DFT results

Compound, Symmetry, Case, Theory, Remark, Result
CoNb2, #140, "(101) face, 7.7 Å thick film", PBEsol, -, surface energy 2.85 J/m²
Ni5Pt, #123, "(110) face, 10.9 Å thick film", PBEsol, -, surface energy 2.39 J/m²
La2SrO4, #63, -, TASK, -, calculated widest gap near the Fermi level 4.018 eV; calculated gap between filled and empty levels 4.018 eV
SnAg2Mg, #123, "neutral C in an interstitial position, 32-site supercell", optB88-vdW, -, density of states within about 0.4 eV of the Fermi level 0.319 states/eV per atom
WMo3P6As2, Cm, "Si substituting for P (site 2 of 6), 1 in 18", SOGGA, -, density of states within about 0.4 eV of the Fermi level 0.227 states/eV per atom
Rh5Sc2B2Si, #127, "Ga-for-B substitution, 1 out of 8", N12, -, density of states within about 0.4 eV of the Fermi level 0.303 states/eV per atom
Al2Ni2CoTi, #65, -, PBEsol+DMFT, -, largest lasting moment of a d shell in the paramagnet 0.164 μB; largest instantaneous moment of a d shell 1.601 μB; mass enhancement of the quasiparticles 1.258
ordered Ge0.75Si0.25, #26, "Al-for-Ge substitution (site 3 of 3), 1 out of 24", HSE06, doubtful: it includes the strain energy of another functional's geometry, substitution energy 0.63 eV